Calculated properties

Formula, Symmetry, Case, Method, Result
WTa₂S₄Se₂, "P-6m2, hexagonal", -, rev-vdW-DF2, energy of formation -0.98 eV/atom
AuIn2SnBi, P3m1, +3% biaxial strain in the (0001) plane, r2SCAN meta-GGA, "density of states within about 0.2 eV of the Fermi level 0.431 states/eV per atom; mean in-plane stress, positive in tension 1.455 GPa"